Computed values

monoclinic Gd<sub>2</sub>W<sub>2</sub>O<sub>9</sub> in P2<sub>1</sub>/c, No. 14
functional: r²SCAN
phonon mean-free-path at a normalised accumulated thermal conductivity of 0.5 at 300 K (Peierls–Boltzmann equation, r²SCAN): 21.9 nm
proportion of heat-carrying phonon scattering due to four-phonon interactions in an r2SCAN BTE calculation at 300 K: 4.5 %